DFT results

ZrSnS4 in Imma, no. 74, (110) face, 7.7 Å film / optB88-vdW / E_surf 0.55 J m⁻²
BaLaZn2Si2 in P-3m1, no. 164, (11-20) face, 6.4 Å film / HSE06 hybrid DFT (remark: doubtful: it includes the strain energy of another functional's geometry) / E_surf 1.06 J m⁻²
Ta5Nb2Co6 in R-3m, (10-11) surface, 8.4 Å film / r2SCAN meta-GGA / E_surf 3.15 J m⁻²
Pd3In in Pm-3m, no. 221 / r2SCAN meta-GGA / electronic density of states near the Fermi level (within about 0.4 eV) 0.712 states/eV per atom